Computed values

Compound, Symmetry, Case, Theory, Distance from Ni to Al (the 2nd nearest Al) [Å], Stretching force constant between Ni and Al (the 2nd nearest Al) [eV/Å²], Distance from Ni to O (the 4th nearest O) [Å], Stretching force constant between Ni and O (the 4th nearest O) [eV/Å²], Distance from Ni to Al (the 3rd nearest Al) [Å], Stretching force constant between Ni and Al (the 3rd nearest Al) [eV/Å²]
alpha-Al2O3, R-3c, "interstitial Ni, neutral", HSE06 hybrid DFT, 2.21, 6.6, 2.23, 2.3, 2.26, 5.1